crystal  space group  functional  result
Be₃CuLiMg  P6₃mc  DFT-r2SCAN  ρ_calc 2.91 g/cc; energy above the convex hull of competing phases 90 meV/atom; atomisation energy per atom 3.10 eV/atom; electronic density of states at the Fermi level N(EF) 0.25 per eV per atom
H₆LiMnSr₂  Fm3̄m  r²SCAN+rVV10  ρ_calc 3.91 g/cc; energy above the convex hull of competing phases 24 meV/atom; atomisation energy per atom 2.82 eV/atom
Cs2AgI5  Pm  r²SCAN+rVV10  ρ_calc 4.79 g/cc; energy above the convex hull of competing phases 41 meV/atom; atomisation energy per atom 2.46 eV/atom
B₆Ir₉Tm₂  P6/mmm  DFT-r2SCAN  ρ_calc 15.25 g/cc; energy above the convex hull of competing phases -39 meV/atom; electronic density of states at the Fermi level N(EF) 0.19 per eV per atom